Sr3MnTc2O9 (space group C2/c) / r2SCAN+U / mass density: 5.98 g cm⁻³ / ΔE vs. competing phases: 9 meV per atom / D(E_F): 0.36 per eV per atom
trigonal LiNaS2Sr (space group #156) / AFQMC on cohesion (with the RPA's size correction) / auxiliary-field QMC cohesive energy E_coh: 3.85 eV/atom / fraction of the cohesive energy due to electron correlation: 29 %
orthorhombic CoNb8Si2Te8 (space group #49) / r2SCAN+rVV10 / calculated VBM–CBM gap: 0.0 eV
Ba2MoO4 (space group Pnma) / DFT-r2SCAN / E_f: -2.5 eV/atom
triclinic Ga2NbO5 (space group #2) / DFT-r2SCAN / E_f: -2.3 eV/atom
orthorhombic CrGeY6 (space group #59) / DFT-r2SCAN / mass density: 4.68 g cm⁻³ / ΔE vs. competing phases: 85 meV per atom / energy of cohesion: 4.23 eV/atom / D(E_F): 0.77 per eV per atom
monoclinic Ca3CoO6Zn (space group #9) / r2SCAN+U / largest site-resolved magnetic moment: 2.20 μB / spontaneous magnetization: 0.00 T / energy advantage of parallel spin alignment over the best alternative arrangement: -8 meV per magnetic atom
monoclinic AlIrS5Sr2 (space group #13) / DFT-r2SCAN / calculated min. direct gap: 1.69 eV
monoclinic HfO6Zr2 (space group #14) / DFT-r2SCAN / E_f: -3.8 eV/atom
Pt2IrO6 (space group P2/m) / DFT-r2SCAN / mass density: 11.72 g cm⁻³ / ΔE vs. competing phases: 3 meV per atom / energy of cohesion: 4.68 eV/atom / D(E_F): 0.19 per eV per atom
orthorhombic C2N2S (space group #61) / HSE06+D3 / calculated min. direct gap: 5.45 eV / mass density: 1.32 g cm⁻³ / ΔE vs. competing phases: 718 meV per atom
tetragonal Ni2ScSi2 (space group #139) / DFT-r2SCAN / E_f: -0.8 eV/atom
monoclinic Fe3I4Te (space group #7) / r2SCAN+U+rVV10 / calculated VBM–CBM gap: 0.0 eV
Cr3ZnB (space group Cmcm) / DFT-r2SCAN (remark: the magnetic order is undecided) / largest site-resolved magnetic moment: 2.82 μB / spontaneous magnetization: 0.00 T / absolute value of the spin polarization at E_F: 0.00 %
tetragonal AgFeO4Si (space group #82) / r2SCAN+U / mass density: 4.30 g cm⁻³ / ΔE vs. competing phases: 87 meV per atom
perovskite barium zirconium sulfide, element: Ba / r2SCAN, harmonic / lowest Γ-point optical phonon frequency (r2SCAN, negative if imaginary): 52 cm⁻¹ / r2SCAN wavenumber of the highest optical mode at Γ excluding the non-analytical term: 422 cm⁻¹ / lowest wavenumber of the cell-doubling phonons calculated with r2SCAN (negative if imaginary): 34 cm⁻¹ / max. imag. phonon freq. (r2SCAN, listed as negative, 0 if none): 0 cm⁻¹ / upper limit of the r2SCAN phonon spectrum: 422 cm⁻¹ / mode-averaged phonon frequency ω_avg from the r2SCAN meta-GGA: 172 cm⁻¹